First-principles data

With DFT-PBEsol, we obtain for the (110) face of NbRu5Al4 [P4/mmm] (4.3 Å film) a surface energy of 2.57 J/m².